{"compound": "3C-SiC", "space_group": "F-43m", "system": "F on C's site, charge +3, no free-carrier scattering, 1e20 defects/cm³", "method": "HSE06 (partly with r2SCAN force constants) + T-matrix and Boltzmann transport", "remark": "the same calculation in r2SCAN missed its lab check on dopants that give free carriers; the defect's scattering is probably a little low; rough, as a distortion around the defect is nearly unstable", "lattice thermal conductivity κ_L at 300 K including only the force-constant perturbation of the defect [W m⁻¹ K⁻¹]": 230}